The (100) surface of Bi$_2$CuY (#129) (9.0 Å film) was studied in BLYP, where its density of states within about 0.2 eV of the Fermi level equals 0.452 states/eV per atom. The (100) surface of CrO$_4$Sn (#119) (3.8 Å film) was studied in PBEsol, where its density of states within about 0.2 eV of the Fermi level equals 0.514 states/eV per atom, its spin polarisation near the Fermi level equals 100 % and its largest spin moment on one atom equals 1.534 μB. Within r2SCAN+SOC, U2Ni2Sn (P4/mbm) is found to have a density of states within about 0.2 eV of the Fermi level of 1.228 states/eV per atom, a largest spin moment on one atom of 1.057 μB and a largest orbital moment on one atom, in size of 0.554 μB. Within optPBE-vdW, the (100) surface of Rh$_2$Sn$_2$Sr (#129) (9.0 Å film) is found to have a density of states within about 0.2 eV of the Fermi level of 0.630 states/eV per atom. SrCa2Pd2 (P4/mbm) was studied in PBEsol (remark: doubtful), where its density of states within about 0.2 eV of the Fermi level equals 0.322 states/eV per atom. Within PBEsol, the (100) surface of SbSiV (#129) (8.8 Å film) is found to have a density of states within about 0.2 eV of the Fermi level of 0.655 states/eV per atom, a spin polarisation near the Fermi level of -10.17 % and a largest spin moment on one atom of 0.968 μB. Within HSE06, the (001) surface of GaTi (#141) (19.2 Å film) is found to have a density of states within about 0.2 eV of the Fermi level of 0.460 states/eV per atom. The (010) surface of AgAl$_2$SiSr (#44) (10.9 Å film) was studied in r2SCAN+SOC, where its density of states within about 0.2 eV of the Fermi level equals 0.345 states/eV per atom.